DFT results

Compound	Symmetry	Functional	Real part of the relative permittivity at 633 nm	ε2 at 633 nm
Ni8GaSi2	C2/m	r2SCAN	-7.5	16
SmPdAl	Pnma	r2SCAN	-3.6	18
TmNiB4	Pbam	r2SCAN	3.2	12
Hf2IrAu	P4/mmm	r2SCAN	-8.2	9.0
TaMo3BeB3	Amm2	r2SCAN	1.9	19
SrMnFeC2	I-4m2	r2SCAN	3.3	14
La3Ni2Al7	R-3m	r2SCAN	0.58	27
Au2Zn2Ga	Pmmn	r2SCAN	-18	11
RuBiAs	P21/c	r2SCAN	9.4	20
Pd4Ag3Au4	Immm	r2SCAN	-5.6	16
CuIn4	P4/mmm	r2SCAN	-31	22
NbNiSn	P63/mmc	r2SCAN	5.1	19